{"compound": "orthorhombic Hf0.5Zr0.5O2 between W(001) electrodes with 6.0 more O per nm²", "system": "O atom (bonded to 3 W at 2.08 to 2.29 Å and 1 Zr at 2.22 Å; 1.4 Å from the defect's centre; 0.3 Å outside the electrode's outer plane that the polarization points towards) at a W vacancy (in the electrode's outer plane that the polarization points towards) in a stack", "method": "LAK ΔSCF on r²SCAN geometries", "remark": "atoms' shifts narrowly missed their lab check; one small model of the interface; the stack has a lower, rebuilt form; includes a wider rearrangement of the stack; atoms move off their sites", "O 1s core-level shift (CLS) referenced to the same atom in the defect-free cell [eV]": -0.60}
{"compound": "GaSb", "space_group": "F-43m", "system": "lattice Sb atom given an initial recoil energy, E_PKA = 11.9 eV, single run, coordination 4 Ga, 144-atom box, 0 K, recoil angle ≈3° to [111] and 68° to a PKA-to-neighbor bond vector, impact parameter b = 2.3 Å for Ga 4.5 Å ahead", "method": "HSE06 on r²SCAN geometries", "remark": "not checked against measurements", "excess energy of the relaxed damaged cell over the undamaged cell [eV]": 3.11}
{"compound": "gas-phase ligand exchange MnCp2 + Al(CH3)3 → Mn(CH3)Cp + Al(CH3)2Cp", "method": "ωB97X-D3(BJ)", "remark": "a ground state's spin is unsure", "ΔS_rxn at 298 K and 1 bar [J/(mol K)]": 3.5, "ΔZPE of reaction [kJ mol⁻¹]": 2.8}
{"compound": "bare (010) face of beta-Ga2O3", "system": "Si atom (in H8NSi3; bonded to 2 H and N, and to O of the surface) of reacted trisilylamine (split into H8NSi3 (on Ga and O) and H (on Ga)), surface concentration Γ = 0.73 nm⁻²", "method": "r²SCAN on r²SCAN+rVV10 geometries", "remark": "the surface is metastable, as it has a lower form; other products may be lower", "ground-state Bader charge of Si [e]": 2.87, "Bader charge of Si with the core hole (hole charge included) [e]": 2.43, "Bader electrons gained by the adsorbate upon core-hole creation (overestimates the charge transfer)": 0.35}
{"compound": "Au solute atom at the Σ3 (111) symmetric tilt grain boundary about [1-10] in fcc Cu", "system": "one solute per 0.66 nm² of boundary area", "method": "r2SCAN meta-GGA", "remark": "this method missed its lab check", "solute segregation energy to the lowest-energy site from a substitutional site in bulk Cu (negative if bound) [eV]": 0.00}
{"compound": "niobium diffusion along the [-111]-tilt Σ13 (431) symmetric grain boundary in bcc Mo", "method": "DFT (PBEsol)", "remark": "the same calculation in r2SCAN missed its lab check", "energy penalty for substitutional occupancy by Nb relative to its most stable state there [eV]": 0.00, "relative stability of the Nb_Mo–V_Mo pair (energy above the most stable Nb state there) [eV]": 1.63, "E(Nb interstitial or interstitialcy) − E(most stable Nb state there) [eV]": 2.23}
{"compound": "solid Tl(diglyme)(hfac)", "system": "molecular solid, space group: Pnma, formula units per primitive cell: 4", "method": "rev-vdW-DF2", "remark": "this method missed its lab check on differences between like compounds; melting and decomposition are ignored; this method overstates metal-organics' vapor pressures, on average over tenfold; a very soft mode may overstate the entropy and pressure; this functional's sublimation energies depend on the pseudopotentials", "decadic logarithm of the saturation pressure p_sat in Pa at 25 °C": -3.5, "decadic logarithm of the saturation pressure p_sat in Pa at 75 °C": -0.5, "decadic logarithm of the saturation pressure p_sat in Pa at 125 °C": 1.8, "decadic logarithm of the saturation pressure p_sat in Pa at 175 °C": 3.5, "temperature giving 1 Torr saturation vapor pressure over the solid [K]": 408}
{"compound": "V_O near the Al2O3/GaAs(001) interface (As-terminated GaAs)", "system": "4.0 Å into the amorphous Al2O3 from interface 1, the upper As-terminated (001) face of GaAs against Al2O3, at a site bonded to 3 Al, Fermi level at the VBM of GaAs, against O2 molecules", "method": "HSE06 hybrid DFT", "remark": "one site in one model; not converged with the cell's size; a lower structure may be missing; not checked against measurements", "defect formation energy in charge state +2 [eV]": 4.69}
{"compound": "the aqueous cleavage of the Hf-N bond of Hf(OH)3-NH2 (a cluster model of the oxidised surface of a nitride of Hf) by HF with H3O⁺", "system": "3 further explicit waters, etchant at 1 mol/L, its parts already together, a path on which the metal first binds the new group", "method": "ωB97M-V/SMD//B3LYP-D4", "remark": "this method missed its lab check; the metal has fewer neighbors than in many solids, so may react far more easily than its film; the metal may hold too few waters; ωB97M-V's barriers on metals are below measured ones", "ΔG‡ at 25 °C (maximum rise in G from the reactants or any prior minimum) [kJ mol⁻¹]": 40.2, "decadic logarithm of the Eyring–Polanyi rate per bond in s⁻¹ at 25 °C with the pre-formed etchant complex at 1 mol dm⁻³": 5.7}
{"compound": "Si(100)-(2×1), with one OH and one H on each dimer, and every OH on the same side of the row", "system": "O atom (in C4H12O4Ti; bonded to C and Ti; accepting an H bond from O) of reacted Ti(OMe)4 (turned into C4H13O5Ti (with OH from the slab, on Si)), coverage 0.85 per nm²", "method": "HSE06 ΔSCF on r²SCAN+rVV10 geometries", "remark": "not checked against measurements; the surface is metastable, as it has a lower form; other products may be lower", "core-level O 1s binding-energy shift (relative to O bonded to C and Ti in gaseous Ti(OMe)4) [eV]": -1.26}
{"compound": "Ag(111) slab, initially bare, with H surface coverage of 10.4 atoms per square nanometre", "system": "A = 0.86 nm² per surface cell", "method": "r²SCAN+rVV10", "remark": "from a provisional projection", "bond-averaged H–Ag ICOHP for added H with 3-fold Ag coordination in an fcc hollow [eV]": -1.22, "H–Ag bond order ⟨ICOBI⟩ for added H with 3-fold Ag coordination in an fcc hollow": 0.17}
{"compound": "an extra Co atom in amorphous GeO2", "system": "charge +2, Fermi level at mid-gap, mean over cells' lowest sites", "method": "PBEsol on r²SCAN geometries", "remark": "not checked against measurements; a learned potential made the glass", "E_sol (ref. bulk Co) [eV]": 1.28, "incorporation energy relative to an isolated Co atom [eV]": -4.54}
{"compound": "a-GaZnO (Ga:Zn = 5:1)", "system": "Ga atom (bonded to 4 O; 3.88 Å from the defect) at an O vacancy holding one H (charge +1; as H on metal; the missing O was bonded to 2 Ga and 1 Zn; nearest metals Ga at 1.7 Å, Zn at 2.0 Å, Ga at 2.5 Å, Ga at 2.8 Å and Ga at 3.2 Å)", "method": "r2SCAN meta-GGA", "remark": "not checked against measurements; a learned potential made the glass; without the cell's charged background, about 0.2 eV higher per unit of positive charge; with the core hole its sign may differ", "ΔE_B(Ga 1s, initial state) with respect to the pristine-film Ga average [eV]": 0.42, "initial-state Ga 1s core-level binding energy shift relative to the same atom in the defect-free structure [eV]": 0.05}
{"compound": "model 3 of a 4H-SiC slab with SiO2-covered polar surfaces", "system": "Si atom (bonded to 1 H at 1.81 Å and 3 C at 1.84 to 1.86 Å; bonded to the added H; 5.9 Å into the 4H-SiC from the interface at the Si face (0001) of 4H-SiC) at interstitial H (charge +1; 4.5 Å into the 4H-SiC from the interface at the Si face (0001) of 4H-SiC) in a stack", "method": "HSE06 ΔSCF", "remark": "atoms' shifts narrowly missed their lab check; one small model of the interface; the frozen core made Si's shifts 12% too large in test molecules", "ΔE_B(Si 2p) relative to the mean E_B inside the 4H-SiC without the defect [eV]": 1.09}
{"compound": "reaction Ni(iPr-dad)2* → Ni(iPr-dad)* + iPr-dad* on Ni/Si-terminated NiSi(111) precovered with 3.9 I per nm²", "system": "1.54 nm² cell, iPr-dad: 1,4-diisopropyl-1,4-diazabutadiene", "method": "harmonic transition-state theory on rev-vdW-DF2", "remark": "this method missed its lab check on clean surfaces' barriers; a lower path may have been missed; may be too fast, as any rise to the separated fragments isn't counted", "log10(k_f/s⁻¹) at 200 °C": 3.3, "log10(k_f/s⁻¹) at 300 °C": 4.9, "log10(k_f/s⁻¹) at 400 °C": 6.1}
{"compound": "Ge(100)-(2×1), with one H on each dimer atom", "system": "etch step (*Ge)2(*GeH)Ge(OCH3) + HCl(g) → (*Ge)2GeCl(OCH3) + *GeH2 (HCl breaking the Ge-Ge dimer bond), 1.28 nm² cell", "method": "RPBE//r²SCAN+rVV10", "remark": "not checked against measurements", "reaction energy ΔE_r (product relative to isolated reactants) [eV]": 0.02}
{"compound": "balanced reaction W(CH3)6(g) + 6 HCOOH(g) ⟶ W(s) + 15 H2(g) + 12 CO(g)", "method": "rev-vdW-DF2", "remark": "this method missed its lab check, putting depositions too far uphill", "ZPE-uncorrected reaction energy (electronic energies only) [eV]": 13.98, "Δ_rG at 200 °C, p_i = 1 bar for every gas [eV]": -1.96, "Δ_rG at 300 °C, p_i = 1 bar for every gas [eV]": -4.59, "Δ_rG at 400 °C, p_i = 1 bar for every gas [eV]": -7.23}
{"compound": "product complex of the gas-phase reaction Mo(N(CH3)2)4 + SiH(NH2)3 → MoH(N(CH3)2)3 + Si(NH2)3(N(CH3)2)", "system": "singlet; second reactant: a molecular model of a hydride on nitride; surface modeled: silicon nitride", "method": "ωB97M-V//ωB97X-D3(BJ)", "remark": "not checked against measurements", "relative enthalpy at 298 K (vs. separated reactants) [kJ mol⁻¹]": -35.7}
{"compound": "amorphous In-Zn oxide (In:Zn = 1:5)", "system": "O atom (bonded to 1 In and 3 Zn; 3.47 Å from the defect) at two interstitial H from a split H2 (charge 0; as one H on metal and a hydroxyl; the metals nearest to either H are Zn at 1.7 Å, Zn at 1.7 Å, Zn at 2.3 Å, Zn at 2.4 Å and Zn at 2.6 Å)", "method": "r2SCAN meta-GGA", "remark": "such values missed their lab check; a learned potential made the glass", "oxygen-17 quadrupolar coupling C_Q [MHz]": -2.73, "asymmetry parameter η of the electric field gradient tensor": 0.12}
{"compound": "baddeleyite-type HfO2", "system": "Ba(Hf)–C(O), charge +1, spin 1/2, on the O site with 3 Hf at a mean 2.08 Å, about C1 symmetry, nucleus: O with 1 C at 1.40 Å and 3 Hf at 2.23 to 2.40 Å, 1.4 Å from the atom with the most spin", "method": "r²SCAN on HSE06 geometries", "remark": "this charge is never the stable one", "eQV_zz/h at the ¹⁷O nucleus [MHz]": -6.72, "local spin population from Voronoi analysis [electrons]": 0.097}
{"compound": "vapor-phase conversion of CoCl2 into CoH(OH)Cl2 via H2O oxidative addition", "method": "ωB97X-D3(BJ)", "remark": "a species has a lower, rearranged form", "ΔS_rxn at 298 K and 1 bar [J/(mol K)]": -124.0, "ΔZPE of reaction [kJ mol⁻¹]": -0.4}
{"compound": "CoCp2 adsorbed on bare AlN(10-10)", "system": "non-dissociative adsorption, θ = 1.08 nm⁻²", "method": "r²SCAN+rVV10", "remark": "not checked against measurements; partly dissociated, with a bond stretched by over 18%; at best metastable, as a reacted form is lower in r2SCAN+rVV10", "binding energy to the surface (negative if bound) [eV]": -1.97}
{"compound": "InAlP2", "space_group": "P-4m2", "system": "Cr on In's site", "method": "DD-RSH-CAM", "remark": "this method missed its lab check on levels", "E_ZPL (electron capture, initial charge 0) [eV]": 1.58, "reorganization energy for electron capture by the q = 0 defect [eV]": 0.24, "mean energy of the phonons coupled to electron capture by a center of charge 0 [meV]": 39, "lower bound on the HR factor for electron capture at charge 0": 6.1, "classical energy barrier to non-radiative electron capture by the defect in charge state 0 [eV]": 1.90, "vertical emission energy for radiative electron capture by the 0 state [eV]": 1.34}
{"compound": "In-Ga-Zn oxide (amorphous, 2:3:1 metal atomic ratio)", "system": "O atom (neighbours Ga at 1.85 Å (which has 4 O), Ga at 2.00 Å (5 O), In at 2.10 Å (6 O)), melt-quench model no. 8, without defects, 1 eV smearing, energy calibration from the experimental ZnO peak position", "method": "r²SCAN with a full core hole", "remark": "not checked against measurements; a learned potential made the glass", "oxygen K-edge photoabsorption cross section at peak 1 of 2 [Mb]": 1.13, "cross section at the 2nd of 2 maxima in the O K-edge NEXAFS [Mb]": 0.64}
{"compound": "a-GaZnO (Ga:Zn = 1:5)", "system": "O atom (bonded to 1 Ga and 3 Zn; 3.21 Å from the defect) at an O vacancy holding one H (charge +1; as H on metal; the missing O was bonded to 1 Ga and 3 Zn; nearest metals Zn at 1.9 Å, Ga at 2.0 Å, Zn at 2.0 Å, Zn at 2.4 Å and Zn at 3.1 Å)", "method": "HSE06 on r²SCAN geometries", "remark": "such values missed their lab check; a learned potential made the glass; the sign means little, as η is near 1", "oxygen-17 quadrupolar coupling C_Q [MHz]": 1.78}
{"compound": "NbAl3", "space_group": "I4/mmm", "system": "K on Nb's site, rich limits set by the pure elements or spontaneous vacancies, ignoring other compounds", "method": "optB86b-vdW on r²SCAN geometries", "remark": "not checked against measurements", "K impurity formation energy in the Nb-rich limit, referenced to bulk K [eV]": 5.00, "K impurity formation energy in the Al-rich limit, referenced to bulk K [eV]": 3.32}
{"compound": "CuAl2", "space_group": "I4/mcm", "system": "Ni randomly substituted for Cu, 24.8 defects per 100 lattice sites, i.e. 74% of the Cu sublattice", "method": "DFT (PBEsol)", "typical Cu–Cu nearest-neighbor distance [Å]": 3.56, "typical shortest Cu–Ni distance for each Cu atom [Å]": 2.37, "typical shortest Cu–Al distance for each Cu atom [Å]": 2.52, "typical Ni–Ni nearest-neighbor distance [Å]": 2.41, "typical shortest Ni–Al distance for each Ni atom [Å]": 2.47, "typical Al–Al nearest-neighbor distance [Å]": 2.74}
{"compound": "monoclinic ZrO2", "system": "Si(Zr)–Ta(Zr), charge 0, spin 1/2, about C1 symmetry, nucleus: O with 1 Si at 1.67 Å and 2 Zr at 2.12 to 2.20 Å, 1.67 Å from the atom with the most spin", "method": "HSE06 hybrid DFT", "remark": "this charge is never the stable one", "¹⁷O isotropic hyperfine coupling constant [MHz]": -47.9, "electron–nuclear dipolar coupling constant T for ¹⁷O (A∥ = A_iso + 2T) [MHz]": -9.17, "eQV_zz/h at the ¹⁷O nucleus [MHz]": -2.90, "η_Q": 0.58, "local spin population from Voronoi analysis [electrons]": 0.054, "net s-electron spin within the atom's projector augmented-wave sphere [electrons]": 0.005}
{"compound": "α-cristobalite SiO2(101) with a single-silanol density of 4.9 nm⁻²", "system": "band of the Si-O stretch of OH bonded to Si (mixed with the bend of OH bonded to Si; motion of the slab's own bonds; 5 modes per cell) at the reacting site before the step O-H* + Ru(EtCp)(dmpd) → O-Ru(dmpd)* + EtCpH (dmpd = 2,4-dimethylpentadienyl), A_cell = 1.6 nm²", "method": "rev-vdW-DF2", "remark": "such values missed their lab check in r2SCAN+rVV10", "mean harmonic wavenumber weighted by IR intensity [cm⁻¹]": 894}
{"compound": "atomic H adsorbed on Ir(111) precovered with 1.9 hfac per nm²", "system": "1.61 nm² cell, hfac: hexafluoroacetylacetonate", "method": "RPBE//rev-vdW-DF2", "remark": "the same calculation in rev-vdW-DF2 missed its lab check on clean surfaces; the clean surface's cell may differ in width", "adsorption energy difference from the bare surface (positive if weaker) [eV]": 0.07}
{"compound": "subsurface interstitial F under the Si/Ti-terminated Ti5Si3(0001) surface", "system": "the most weakly bound atom of an adsorbed layer of 4.2 F atoms/nm² (2 per cell), with the others left on the surface, most stable site up to 2.15 Å deep", "method": "BEEF-vdW on rescaled rev-vdW-DF2 geometries", "remark": "the same calculation in rev-vdW-DF2 missed its lab check on pure metals; run without spin, though it may be magnetic", "relative energy vs. surface F [eV]": 0.83}
{"compound": "reactant complex of the gas-phase reaction Ru(C2H5)Cp(CO)2 + Si(OH)(OSiH3)3 → Ru(OSi(OSiH3)3)Cp(CO)2 + C2H6", "system": "singlet; second reactant: a molecular model of a lone silanol; surface modeled: silica", "method": "ωB97X-D3(BJ)", "length of the Ru–C bond that is cleaved in the reaction [Å]": 2.14, "Ru-C Mayer bond order (bond broken by the reaction)": 0.90, "length of the H–O bond that is cleaved in the reaction [Å]": 0.97, "H-O Mayer bond order (bond broken by the reaction)": 0.88, "Ru–O distance (bond formed in the reaction) [Å]": 3.81, "Ru–O Mayer BO (bond made in the reaction)": 0.00}